First-principles data

## La2Cu2AlInGa4 (Pmm2)
MACE-MPA-0 (machine-learned potential) results
compression modulus: 70 GPa

## 1T-hafnium ditelluride
optB88-vdW results
compression modulus: 28 GPa